Compound & Case & Method & Remark & dTS(H–Cl), reacting atoms [Å] & dTS(Mo–O), reacting atoms [Å] & Smallest of 3 reacting O–H interatomic distances at the saddle point [Å] & Maximum reacting O-H separation at the transition state among 3 [Å] & dTS(Mo–Cl), reacting atoms [Å] \\
\hline
amorphous SiO2 with 4.1 OH per nm² & reaction O-H* + MoCl5 → O-MoCl4* + HCl at a full inhibitor layer of benzotriazole (bound by benzotriazole + OH* → C6H4N3* + H2O; 2.1 per nm²), 1.45 nm² cell & r²SCAN+rVV10 & one patch of a glass that a learned potential made; the slab has a lower form & 1.50 & 2.04 & 1.06 & 1.40 & 2.56 \\